Computed values

r2SCAN meta-GGA run on Ni2Si3 in P63/mmc, (0001) surface, ending in Si over Ni finished: surface energy = 1.81 J m-2
r2SCAN meta-GGA run on hexagonal Mn1 Pd1 Si1(202̄1) surface in P6̄2m, outermost layer a half layer of Pd, subsurface MnSi, pattern: 2 of 2 that end so finished: surface energy = 1.46 J m-2
r2SCAN meta-GGA run on clathrate-I Si(211) surface, outermost layer a half layer of Si, subsurface Si, Si, 3 Si and 2 Si finished: surface energy = 1.21 J m-2; vs experiment: Si (Fd-3m): surface energy = 1.23 J/m² ({111} implied)
r²SCAN+rVV10 run on rhombohedral ordered Mg₀.₅Cd₀.₅Se(112̄0) surface in R3m, outermost layer MgCdSe₂, subsurface MgCdSe₂ finished: surface energy = 0.55 J m-2
r²SCAN+rVV10 run on tetragonal Au1 Ba2 Pd3 Sb4(112) surface in P4̄m2, outermost layer PdSb, subsurface Ba₂PdAuSb₂ finished: surface energy = 0.82 J m-2
r2SCAN meta-GGA run on orthorhombic Pd1 Si1 Ti1(210) surface in Pnma, outermost layer Si, subsurface Ti finished: surface energy = 1.85 J m-2
r2SCAN meta-GGA run on hexagonal Cl3 N1 Pr4 S3(112̄0) surface in P6₃mc, outermost layer Cl (out of PrSCl), subsurface PrS (out of PrSCl) and Pr₂NSCl finished: surface energy = 0.38 J m-2
r2SCAN meta-GGA run on monoclinic P1 Se5 Zr4(001) surface in C2/m, outermost layer a half layer of Se, subsurface Se and Zr finished: surface energy = 0.37 J m-2